Carbon at the oxygen position in rutile SnO<sub>2</sub> (charge state -1, 1 unpaired electron) was studied in HSE06 hybrid DFT, where its distance from C to Sn (the nearest Sn) equals 2.06 Å, its stretching force constant between C and Sn (the nearest Sn) equals 15.5 eV/Å², its distance from C to Sn (the 2nd to 3rd nearest Sn) equals 2.07 Å, its stretching force constant between C and Sn (the 2nd to 3rd nearest Sn) equals 14.1 eV/Å², its distance from C to O (the nearest O) equals 2.73 Å and its stretching force constant between C and O (the nearest O) equals 4.2 eV/Å².